[RPBE ΔSCF on r2SCAN+rVV10 geometries] W(110) (clean surface), surface W atom (bonded to 10 W, and to Si and Cl of the adsorbate; 0.1 Å above the adsorbate-free surface's top heavy atom) beside reacted SiCl2 (split into ClSi (on W) and Cl (on W)), coverage 0.88 × 10¹⁴ cm⁻² (remark: its lab check passed, but had no case like this; other products may be lower): W 4f7/2 binding energy (referenced to the Fermi level, calibrated to one measured line) = 31.21 eV, W 4f7/2 chemical shift referenced to the substrate's own W 4f7/2 line = -0.18 eV